Calculated properties

When a Zn atom (bonded to 4 O at 1.92 to 2.09 Å) in low-density non-crystalline InGaZnO₄ (mass density 5.24 g/cm³) (defect-free, quenched sample 4) is calculated with r²SCAN with semicore states (remark: such values missed their lab check; a learned potential made the glass), the QCC C_Q for Zn-67 is 20.9 MHz.